DFT results

Formula & Symmetry & System & Theory & Result \\
\hline
BaCaSn$_{6}$ & #123 & - & r2SCAN meta-GGA & rigidity modulus 26 GPa; Young's modulus 65 GPa \\
Ga4Bi3As & I-42m & (101) surface & r2SCAN meta-GGA & surface energy per unit area 0.52 J m-2 \\
(001) PmCu$_{2}$BS$_{4}$ surface & #121 & - & r2SCAN meta-GGA & surface energy per unit area 0.63 J m-2 \\
CsAgTe & P63/mmc & - & an optimally tuned hybrid (PBE-based, with a spin-orbit correction) & calculated optimally tuned hybrid-functional separation between the lowest direct gap and the fundamental gap 0.00 eV \\
Li$_{5}$Al$_{10}$Nb$_{3}$V$_{2}$N$_{20}$ & #4 & - & r2SCAN meta-GGA & magnetic moment per atom 0.00 μB/atom \\
As$_{2}$O$_{5}$ & #92 & - & GLLB-SC & calculated ΔE$_{g}$ (smallest vertical gap minus band gap, GLLB-SC) 0.00 eV \\
(010) LiIn$_{4}$P$_{3}$TeS surface & #44 & - & r2SCAN+rVV10 & surface energy per unit area 0.73 J m-2 \\
CaYAs$_{2}$ & #166 & spin-orbit: if heavy & linear response in r2SCAN & λ 0.31 \\